Formula	System	Method	Remark	ΔE$_{ads}$ prior to reaction (< 0 when bound) [eV]	ΔE$_{rxn}$ with reactants and products at infinite separation [eV]	Reaction energy ΔE at the most favourable site found (isolated reactants to isolated products) [eV]	ΔE$_{rxn}$ from isolated reactants to adsorbed products (before desorption) [eV]
α-quartz SiO$_2$(0001) with a silanol number of 9.7 OH/nm² (all geminal)	etch step (*O)SiF3 + SF4(g) → *OSF3 + SiF4(g) (SF4 breaking the last Si-O back bond; once the site has reacted with 1 HF), cell area 1.44 nm²	HSE06-D3(BJ)//r2SCAN+rVV10	not checked against measurements	-0.25	0.50	-0.06	0.51